DFT results

## Zr3Si3N8 (R3)
PET-OMAD-S (machine-learned potential) results
elastic tensor component C44: 67.02 GPa
νH: 0.259
polycrystalline P-wave velocity: 6.321 km/s
polycrystalline transverse sound velocity: 3.607 km/s
ΘD (elastic): 526.1 K

## Mo2WSi6 (C222, no. 21), -4.5% uniaxial strain along [010]
DFT-PBEsol results
lowest zone-center optical phonon frequency (negative if imaginary): 172.4 cm^-1

## Pb6SiC5 (Cm, no. 8)
WC results
density of states within about 0.4 eV of the Fermi energy: 0.321 states/eV per atom

## Zn3HgS4 (Pm, no. 6), +2% biaxial strain in the (010) plane
DFT-PBEsol results
strain-induced change in total energy: 6.350 meV/atom
mean in-plane stress σ∥ (positive = tensile): 2.465 GPa